First-principles data

r²SCAN run on Au2CdZn (I4/mmm) finished: calculated energy band gap = 0.00 eV
HSE06+D3 run on La2Te2S (R-3m), +1.5% biaxial strain in the (0001) plane finished: calculated energy band gap = 1.80 eV